Computed values

crystal; space group; case; theory; net moment [μB/atom]
RuCoNi; P2_1/m, #11; biaxially strained by +1% in the (100) plane; GGA-PBE; 0.51